Within PET-OMAD-S (machine-learned potential), trigonal In3AsSb2 (P3m1) is found to have an incompressibility of 45 GPa.
rhombohedral LuAuPF (R3m) was studied in PET-MAD-S 1.6 (machine-learned potential), where its incompressibility equals 152 GPa.
alpha-wolfram was studied in WC, where its incompressibility equals 322 GPa. Measurements on it find a bulk modulus of 323 GPa (bcc).
trigonal tritin tetranitride (P31c) was studied in SevenNet-l3i5 (machine-learned potential), where its incompressibility equals 107 GPa. Measurements on Sn3N4 (γ, spinel, Fd-3m) find a bulk modulus of 149 GPa (equation of state).
trigonal Cd5HgS5Se (P31m) was studied in PET-OMat-S (machine-learned potential), where its incompressibility equals 51 GPa.
Within MACE-MPA-0 (machine-learned potential), CaZn3O4 (I-42m) is found to have an incompressibility of 108 GPa.
Within PET-OMAD-S (machine-learned potential), cubic PbGe (F-43m) (in the SnGe lattice) is found to have an incompressibility of 66 GPa.
Within rVV10, hexagonal W3MoO8 (P-6m2) is found to have an incompressibility of 110 GPa.